Simulation summary

At the scalar-relativistic r²SCAN level, an isolated neutral N–In atom pair (lowest-energy electronic solution found) shows an energy of the second-lowest electron configuration found relative to the lowest at r = 1.5 Å of 0.62 eV, an energy of the second-lowest electron configuration found relative to the lowest at r = 1.6 Å of 0.01 eV, an energy of the second-lowest electron configuration found relative to the lowest at r = 1.8 Å of 0.77 eV and an energy of the second-lowest electron configuration found relative to the lowest at r = 2 Å of 0.16 eV.

According to LC-ωPBE-D3(BJ)/SMD//B3LYP-D4, the cleavage of the Si–Br bond in Si(SiH3)3–Br (a cluster model of halogen-etched silicon) by H3PO4 in aqueous solution (explicit solvation by 3 further H2O, 1 mol dm⁻³ etchant, by an associative mechanism) (remark: this method missed its lab check; rough, as its top isn't a saddle) has a ΔG‡ at 25 °C (maximum rise in G from the reactants or any prior minimum) of 53.5 kJ mol⁻¹ and a log10(k_Eyring/s⁻¹) per bond at 25 °C with 1 mol/L etchant of 3.4.

At the DD-PBE0 on HSE06 geometries level, a magnesium-for-aluminum substitution in α-alumina (R-3c, rhombohedral) (charge +1, spin 1, about C1 symmetry, nucleus: O with 3 Al at 1.86 to 2.04 Å, 6.18 Å from the atom with the most spin) shows a ¹⁷O isotropic hyperfine coupling constant of -25.8 MHz, an axial component of the ¹⁷O hyperfine tensor, (A∥ − A_iso)/2 of -56.4 MHz, a ¹⁷O nuclear quadrupole coupling e²Qq/h of -12.6 MHz and a spin density integrated over the atom's Voronoi cell of 0.715 electrons.

At the r²SCAN+rVV10 level, wurtzite AlN with Lu on 16.7% of the cation sites (stress-free, one quasi-random Al40Lu8N48 cell) shows a mean Z*_⊥(Al), perpendicular to c of 2.58 e, a mean Z*_zz of Al (z ∥ c) of 2.71 e, a mean Z*_⊥(Lu), perpendicular to c of 2.84 e, a mean Z*_zz of Lu (z ∥ c) of 3.16 e, a mean Z*_⊥(N), perpendicular to c of -2.63 e and a mean Z*_zz of N (z ∥ c) of -2.79 e.

At the ωB97M-V/SMD//B3LYP-D4 with 12 explicit outer waters level, the reaction of [TiOF3(OH)]²⁻ with HF in water to give [TiOF4]²⁻ and H2O (remark: not checked against measurements, and ωB97M-V/SMD's mean absolute error on binding constants is 1.8 log units) shows a base-10 logarithm of the equilibrium constant at 25 °C of 6.0 and a standard Gibbs free energy change for the reaction at 25 °C of -34.5 kJ mol⁻¹.

At the TASK level, an O vacancy near the interface of amorphous Al2O3 on amorphous InGa3Zn2O8 (2.4 Å into the amorphous InGa3Zn2O8 from interface 1, at a site bonded to 2 Ga + 2 Zn) (remark: one site in one model; a metastable level in HSE06; includes a wider rearrangement of the stack; not converged with the cell's size; the same calculation in HSE06 missed its lab check) shows a thermodynamic charge-state transition energy (+1/0) measured from the valence band top of amorphous InGa3Zn2O8 of 1.11 eV.

According to r²SCAN+rVV10, a t-ZrO2 (101) slab in vacuum (P42/nmc, 2 cation layers) (top and bottom surfaces each with 4 H2O added per 45 Å², Miller indices of the 3.6 × 3.6 × 5.2 Å cell) (remark: not checked against measurements) has an avg. cation Bader charge, cation layer no. 1 from surface, avg. of both faces of 2.69 e.

At the rev-vdW-DF2//r²SCAN+rVV10 level, AlMe3 adsorbed on GaN(0001), with three Cl for every four top Ga atoms (coverage 0.95 per nm², reacted: split into AlC2H6Cl (with Cl from the surface, unbound) and CH3 (on Ga), 1 Al-C bond opened) (remark: not checked against measurements; the slab has an unscreened polarization field; counts from the monomer, though the vapour can be largely dimers; other products may be lower) shows an adsorption energy with surface reaction, referenced to the gas-phase molecule (exothermic negative) of -1.06 eV.

According to hybrid DFT (HSE06), a titanium interstitial in 4H-silicon carbide (μ_i = μ_i(pure element) for every species) (remark: a lower state may be missing; a hybrid suits this metal reservoir poorly; not checked against measurements) has a formation energy with the Fermi level at midgap of 5.53 eV, a q minimizing the formation energy E_f(q) at E_F = E_g/2 above the VBM of 2 e, a defect formation energy of the +4 charge state for E_F at the valence band edge of 1.44 eV, a defect formation energy of the +3 charge state for E_F at the valence band edge of 1.66 eV, a defect formation energy of the +2 charge state for E_F at the valence band edge of 2.39 eV and a defect formation energy of the +1 charge state for E_F at the valence band edge of 4.28 eV.

At the DFT (r2SCAN) level, Hf0.5Zr0.5O2 with the monoclinic P21/c structure, Sc acceptors on 12.5% of the cation sublattice, O-site vacancies (3.12%) providing charge compensation (unstressed, disorder represented by a single Hf14Zr14Sc4O62 quasirandom cell) (remark: not checked against measurements) shows a shortest edge length of the pseudo-cubic unit cell of 5.150 Å, an intermediate edge length of the pseudocubic cell of 5.183 Å and a maximum pseudocubic lattice parameter of 5.305 Å.

At the r²SCAN+rVV10 level, the reaction P=O + NH3 → P(NH2)-OH of one molecule with one P=O bond in P-doped amorphous SiO2 (PSG) with eight Si atoms for every P atom (simulation cell Si32P4O74) (at one 1.45 Å bond picked for a low transition state, with the attacked P bonded to 4 O, and the double bond's O to 1 P, at the transition state) (remark: the glass is a bond-switching model) shows an imaginary normal-mode frequency with the remainder of the glass matrix immobilized of 1353 cm^-1, a distance from the attacked P to the double bond's O of 1.56 Å, a P–N_mol distance at the attacked P of 1.86 Å, a distance of the transferred hydrogen atom from the molecule's nitrogen atom of 1.30 Å and a distance from the double bond's O to the transferred H of 1.24 Å.

At the a collision-limit estimate on ωB97M(2)//PBE0-D3(BJ) with Lindemann falloff level, the gas-phase reaction MoO2F → MoOF + O (remark: not checked against measurements) shows a decadic logarithm of the maximum rate coefficient in s⁻¹ at 300 °C in 100 Pa of N2 of -42.6.

According to r²SCAN-D4//ωB97X-D3(BJ), the gas-phase dissociative ionization e⁻ + ZnEt(OMe) → ZnEt + OCH3⁺ (rearranged) + 2 e⁻ (remark: not checked against measurements) has a thermochemical threshold at 0 K of 10.88 eV.

At the DFT (r2SCAN) level, the L12 Al3Sc(111) / 11.5 N atoms per nm² / L12 Al3Sc(111) junction (listed from the bottom up, close-packed rows parallel, the two leads aligned) (remark: an idealized interface) shows a nearest-neighbour N–Al spacing (minimum) of 1.87 Å and a nearest-neighbour N–Sc spacing (minimum) of 2.20 Å.

According to rev-vdW-DF2//r²SCAN+rVV10, the removal of one surface atom as SiF4(g) on Si(111), with one H on each top Si atom, after replacing 7.8 H per nm² by F (1.15 nm² cell) (remark: not checked against measurements; an upper bound) has a lowest-energy removal cost among the sites examined, any ligands taken off the surface of 4.44 eV.

According to RPBE on rescaled rev-vdW-DF2 geometries, outward migration of O at the Si-terminated (111) face of C54-phase TiSi2 (axes a < b < c, the most weakly bound atom of an adsorbed layer of 10.3 O atoms/nm² (7 per cell), with the others left on the surface, from its most stable site up to 2.15 Å deep to that on the surface) (remark: not checked against measurements; the clean surface is partly reconstructed; metastable, as a structure with another adatom moved lies lower) has an overall energy barrier without zero-point correction of 2.16 eV.

According to ωB97M-V//ωB97X-D3(BJ), gaseous AlCl2(NSi2H6) (name: dichloro(disilylamido)aluminium) (remark: not checked against measurements) has an adiabatic ionisation energy of 9.46 eV, an adiabatic electron affinity of 1.07 eV and an E(neutral) − E(anion) at the anion's equilibrium geometry of 2.38 eV.

According to RPBE//rev-vdW-DF2, the dissociation of adsorbed BH3 into adsorbed BH2 and H on Cl-precovered Mo(110) (8.9 Cl atoms per nm²) (periodic surface cell of 1.12 square nanometres) (remark: not checked against measurements; the layer rearranges into a higher form than its reference, and a lower one may exist) has an energy change of the surface reaction, each species adsorbed on its own of -0.14 eV.

According to LDA on r²SCAN+rVV10 geometries, an Al vacancy at the 180° domain wall on (21-30) in wurtzite AlN (IDB* domain wall, kink-to-kink distance 2½ cells, step carried by the kinks already present, charge state q = -3, planar defect density of 1 per 82 Å² of wall) (remark: not checked against measurements; a lower path may be missing; uncorrected for its images' field, which can attract the wall) has an energy barrier for the DW to step through the point defect, easy direction of motion of 0.246 eV, a harder-direction activation barrier for a domain-wall step across the defect of 0.256 eV, a largest overall uphill energy for the domain wall to get past the defect, easier of the two directions of 1.606 eV and an overall migration barrier of the domain wall past the defect in the harder direction of 1.802 eV.

At the hybrid DFT (HSE06) level, hydrogen-occupied oxygen vacancy (one H) in a-In-Ga-Zn-O, metal atomic ratio In:Ga:Zn = 2:3:1 (remark: a learned potential made the glass; not checked against measurements; leaves out levels buried in the valence band; some of its traps are shallow in r2SCAN, and may ionise in a larger cell) shows a standard deviation over sites of the occupied Kohn-Sham defect level, charge -1 of 0.41 eV.

At the ωB97M-V//ωB97X-D3(BJ) level, gaseous LaBr2⁻ (anion of: lanthanum dibromide) shows a ground-state multiplicity of 1.

According to HSE06//r²SCAN+rVV10, the removal of one surface atom as PBr3(g) on clean (110) surface of InP following HBr adsorption to a coverage of 4.1 molecules/nm² (in-plane supercell area: 1.47 nm2) (remark: not checked against measurements; an upper bound) has a lowest-energy removal cost among the sites examined, any ligands taken off the surface of 5.43 eV.

At the ωB97M-V/SMD//B3LYP-D4 with no outer waters level, the aqueous-phase complexation of [RuF4(H2O)2]⁻ with F⁻ yielding [RuF5(H2O)]²⁻ and H2O (remark: this method missed its lab check; the method's mean absolute error on like measurements is 8.1 log units) shows a decadic logarithm of the complexation constant at 25 °C of 7.2 and a standard Gibbs free energy change for the reaction at 25 °C of -41.3 kJ mol⁻¹.

According to r²SCAN+rVV10, wurtzite-type Al0.67Sc0.33N with yttrium substituted on 8.33% of the cation sites ((0001) film, -2% epitaxial strain, one Al28Sc16Y4N48 SQS supercell) (remark: not checked against measurements) has an a-axis length of 3.260 Å and a lattice constant c of 5.149 Å.